Simulation summary

crystal, space group, functional, remark, energy of mixing from Si2C3 and Ge2C3 in the Cm structure [meV/atom]
SiGe3C6, Cm, hybrid DFT (HSE06), doubtful: it includes the strain energy of another functional's geometry, 7.114
Si3GeC6, Cm, DFT (PBEsol), -, -9.775